First-principles data

PBEsol gives hexagonal AuGa3Ge2Mg3 [P-62m] an electronic density of states near the Fermi level (within about 0.2 eV) of 0.284 states/eV per atom, a G_Hill of 27.99 GPa, a modulus of elasticity (Hill average) of 74.24 GPa, a C11 of 112.2 GPa, a C12 of 56.71 GPa and a C13 of 42.64 GPa. HSE06 gives Gd2BiO2 [I4/mmm] (+1% biaxial strain in the (001) plane) an electronic density of states near the Fermi level (within about 0.2 eV) of 0.109 states/eV per atom, an electron spin polarization in an energy window around EF of -1.70 %, a maximum atom-resolved spin moment of 6.935 μ_B, a ΔE vs. the undeformed cell of 2.304 meV per atom and a ⟨σ∥⟩ (tension positive) of 1.728 GPa. HISS predicts that tetragonal AgPd2V [P4/mmm] has an electronic density of states near the Fermi level (within about 0.2 eV) of 0.515 states/eV per atom and a mean magnitude of the group velocity on the Fermi surface of 6.316 10⁵ m/s. TM gives monoclinic In4Sn [C2/m] an electronic density of states near the Fermi level (within about 0.2 eV) of 0.438 states/eV per atom. rev-vdW-DF2 gives tetragonal Al4ScTa2 [I4/mmm] an electronic density of states near the Fermi level (within about 0.2 eV) of 0.420 states/eV per atom. r2SCAN gives trigonal Al3CuTi4 [P3m1] an electronic density of states near the Fermi level (within about 0.2 eV) of 0.812 states/eV per atom. LDA predicts that tetragonal AgAuCu2 [P4/mmm] (remark: doubtful: it relaxed to a cell whose proportions differ from the given one's by over 8%) has an electronic density of states near the Fermi level (within about 0.2 eV) of 0.249 states/eV per atom and a mean magnitude of the group velocity on the Fermi surface of 10.72 10⁵ m/s. LDA predicts that C40 vanadium disilicide [P6222] (+1.2% strain applied along the [11-20] axis) has an electronic density of states near the Fermi level (within about 0.2 eV) of 0.579 states/eV per atom, a ΔE vs. the undeformed cell of 2.001 meV per atom and a stress along the uniaxial loading direction (positive for tension) of 4.438 GPa. PBEsol predicts that tetragonal Al3RhRu2 [P4/mmm] has an electronic density of states near the Fermi level (within about 0.2 eV) of 0.608 states/eV per atom, a Drude plasma energy ħω_p averaged over directions of 6.303 eV, an intraband plasma energy for polarisation parallel to the basal plane of 6.588 eV, a ħω_p,c of 5.689 eV, an orientationally averaged ρλ figure of merit of 7.999 10⁻¹⁶ Ω m² and a ρλ perpendicular to the c-axis of 7.247 10⁻¹⁶ Ω m². PBEsol predicts that tetragonal CdPt3 [P4/mmm] has an electronic density of states near the Fermi level (within about 0.2 eV) of 1.136 states/eV per atom, a mean magnitude of the group velocity on the Fermi surface of 3.468 10⁵ m/s, a G_Hill of 63.08 GPa, a modulus of elasticity (Hill average) of 172.7 GPa, a C11 of 328.8 GPa and a C12 of 138.3 GPa. r2SCAN+SOC gives rhombohedral Mo2V3 [R-3m] (-0.75% strain applied along the [0001] axis) an electronic density of states near the Fermi level (within about 0.2 eV) of 0.863 states/eV per atom, a ΔE vs. the undeformed cell of 0.490 meV per atom and a stress along the uniaxial loading direction (positive for tension) of -1.026 GPa. HSE06 predicts that PdCuZn [I4mm] (on the lattice of PdAuZn) has an electronic density of states near the Fermi level (within about 0.2 eV) of 0.287 states/eV per atom and a mean magnitude of the group velocity on the Fermi surface of 9.040 10⁵ m/s.